Calculated properties

Q: What does SevenNet-0 (machine-learned potential) give for Pd2Ni6Ge7Si (space group Pm) (+1% biaxial strain in the (001) plane)?
A: The cell volume per atom is 14.2 Å³/atom.

Q: What does PBE give for Y3InGa3AlN8 (space group Pm)?
A: The orientationally averaged effective hole mass (harmonic average) is 2.184 m_e.

Task: estimate the GW (G₀W₀@PBE) result for PbHfO₄ (space group P4̄m2).
Answer: computed smallest direct gap 0.865 eV

Q: What does r2SCAN give for Pt₂GeSi (space group Pmc2₁) (+2% biaxial strain in the (001) plane)?
A: The DOS near EF (about ±0.2 eV) is 0.234 states/eV per atom.

Task: estimate the PET-OMAD-S (machine-learned potential) result for Mo₂TaB₆ (space group P6/mmm) (+4.5% shear strain between [11-20] and [1-100]).
Answer: E_strain 12.14 meV/atom and shear stress 9.899 GPa

Q: What does SevenNet-0 (machine-learned potential) give for Zn₄CdMg₃O₈ (space group Pm)?
A: The polycrystalline shear modulus in the Voigt-Reuss-Hill approximation is 39.07 GPa, the modulus of elasticity (Hill average) is 105.7 GPa, the VRH Poisson's ratio is 0.353, the longitudinal wave speed cL in a polycrystal is 6.087 km/s, the polycrystalline transverse sound velocity is 2.902 km/s and the elastic Debye temperature θD is 414.8 K.

Q: What does PBEsol+U give for WSnLi₂O₆ (space group R3)?
A: The CBM effective mass is 0.74 m_e.

Task: estimate the GLLB-SC result for HfGeSi₄N₈ (space group I4̄) (+1.5% uniaxial strain along [001], other dimensions held).
Answer: computed E_gap 4.10 eV

Task: estimate the GLLB-SC result for Hf₃Si₃N₈ (space group Imm2) (at 16 GPa).
Answer: computed smallest direct gap 3.977 eV

Task: estimate the PBE result for Ti (space group P6/mmm) (+1.6% biaxial strain in the (11-20) plane).
Answer: lowest Γ-point phonon frequency excluding acoustic modes (imaginary reported as negative) 127.8 cm-1

Q: What does PBEsol give for NbTaTe₈ (space group P422)?
A: The enthalpy of formation is -0.31 eV per atom.

Task: estimate the PBE result for ZnMg (space group P6₃/mmc) (-1.2% uniaxial strain along [0001]) (remark: doubtful).
Answer: E_strain 0.553 meV/atom